First-principles data

Q: What does r2SCAN meta-GGA give for an O atom (bonded to 2 In, 1 Ga and 1 Zn; 3.87 Å from the defect) at interstitial H (charge -1; as H on metal; nearest metals In at 1.9 Å, In at 2.0 Å, In at 3.6 Å, In at 3.7 Å and In at 3.7 Å) in amorphous InGaZnO4 of low density (5.53 g/cm³) (remark: not checked against measurements; a learned potential made the glass; usually not the lowest form at this charge; without the cell's charged background, about 0.2 eV higher per unit of positive charge; with the core hole its sign may differ)?
A: The O 1s binding energy shift in the initial-state approximation, relative to the O mean in the pristine film is -0.87 eV and the O 1s binding energy shift in the initial-state approximation, relative to the same atom without the defect is -0.14 eV.